First-principles data

* Au3 In1 [P-6m2]: DFT-PBEsol density 16.09 g/cm³, mean distance to the nearest neighbour 2.878 Å, lattice constant a 3.024 Å, lattice constant c 9.195 Å, shortest distance from Au to another atom 2.869 Å
* Sr2TiSnO6 [P4/mmm], P4/mmm order with 67% unlike pairs: DFT-PBEsol density 5.781 g/cm³, mean distance to the nearest neighbour 2.127 Å
* zinc-blende TaN [F-43m]: DFT (LDA) density 12.69 g/cm³, lattice constant a 4.673 Å, mean distance from the Ta site to its 4 nearest neighbours 2.023 Å; vs observed: TaN (phase not stated): density 14.4 g/cm³
* paraelectric LiTaO3: DFT-PBE density 7.186 g/cm³, mean distance to the nearest neighbour 1.990 Å, lattice constant a 5.228 Å, lattice constant c 13.82 Å, mean distance from the Ta site to its 6 nearest neighbours 1.999 Å; vs observed: a = 5.22, c = 13.763 Å (trigonal); LiTaO3 (trigonal, R3c): density 7.454 g/cm³ (298 K, X-ray density)
* pyrochlore Lu2Ti2O7, -3% biaxial strain in the (001) plane: DFT-PBEsol density 7.907 g/cm³, mean distance to the nearest neighbour 1.975 Å, shortest distance from Lu to its first shell of neighbours 2.120 Å, longest distance from Lu to its first shell of neighbours 2.371 Å, strain normal to the (001) plane 2.061 %; vs observed: unstrained Lu2Ti2O7 (Fd-3m): density 7290 kg/m³
* β-MgPd3 [Pm-3m]: DFT-PBE density 9.130 g/cm³, mean distance to the nearest neighbour 2.806 Å, lattice constant a 3.968 Å, mean distance from the Mg site to its 12 nearest neighbours 2.806 Å
* C5 Si4 Sn3 [P3m1]: DFT-PBEsol density 4.982 g/cm³, mean distance to the nearest neighbour 2.010 Å, lattice constant a 3.034 Å, lattice constant c 22.10 Å, mean distance from the C site to its 4 nearest neighbours 1.941 Å
* Rb4 Se4 Zr1 [P-43m], +2% biaxial strain in the (110) plane: DFT-PBEsol density 3.660 g/cm³, mean distance to the nearest neighbour 2.952 Å, shortest distance from Zr to its first shell of neighbours 2.530 Å, longest distance from Zr to its first shell of neighbours 2.532 Å, strain normal to the (110) plane -1.633 %
* rock-salt ZrN [Fm-3m], -0.8% uniaxial strain along [001]: DFT-PBE density 7.247 g/cm³, mean distance to the nearest neighbour 2.279 Å, shortest distance from N to its first shell of neighbours 2.279 Å, longest distance from N to its first shell of neighbours 2.300 Å, mean transverse strain 0.142 %; vs observed: unstrained ZrN (cubic, Fm-3m): density 7.09 g/cm³ (298 K)
* N4 Sc3 Ti1 [Pm-3m], +1.5% biaxial strain in the (110) plane: DFT-PBE density 4.418 g/cm³, mean distance to the nearest neighbour 2.231 Å, shortest distance from Sc to its first shell of neighbours 2.231 Å, longest distance from Sc to its first shell of neighbours 2.255 Å, strain normal to the (110) plane -0.672 %
* SnSe [P4/nmm]: rev-vdW-DF2 density 5.964 g/cm³, mean distance to the nearest neighbour 2.892 Å, lattice constant a 5.145 Å, lattice constant c 4.158 Å, mean distance from the Se site to its 4 nearest neighbours 2.892 Å; vs observed: SnSe (orthorhombic, Pnma): density 6.179 g/cm³ (300 K)
* cubic Laves phase LaAl2 [Fd-3m]: DFT-r2SCAN density 4.766 g/cm³, mean distance to the nearest neighbour 3.040 Å, lattice constant a 8.131 Å, mean distance from the La site to its 16 nearest neighbours 3.408 Å; vs observed: density 4.74 g/cm³ (X-ray density), a = 8.145 Å (C15 Cu2Mg type)
* Au7 Mo1 [Fm-3m]: DFT-PBEsol density 17.92 g/cm³, mean distance to the nearest neighbour 2.891 Å, lattice constant a 8.176 Å, mean distance from the Mo site to its 12 nearest neighbours 2.891 Å
* Sn [Ia-3], +1% uniaxial strain along [001]: DFT-PBEsol density 6.255 g/cm³, mean distance to the nearest neighbour 2.851 Å, shortest distance from Sn to its first shell of neighbours 2.851 Å, longest distance from Sn to its first shell of neighbours 2.857 Å, mean transverse strain -0.308 %; vs observed: unstrained Sn (β (white), I41/amd): density 7290 kg/m³ (293 K)
* zinc-blende SiGe, -0.75% biaxial strain in the (001) plane: DFT-PBEsol density 3.934 g/cm³, mean distance to the nearest neighbour 2.399 Å, shortest distance from Ge to its first shell of neighbours 2.399 Å, longest distance from Ge to its first shell of neighbours 2.399 Å, strain normal to the (001) plane 0.580 %
* Sn5Si7 [P3m1]: DFT-PBE density 4.130 g/cm³, mean distance to the nearest neighbour 2.506 Å, lattice constant a 4.201 Å, lattice constant c 20.79 Å, mean distance from the Sn site to its 4 nearest neighbours 2.670 Å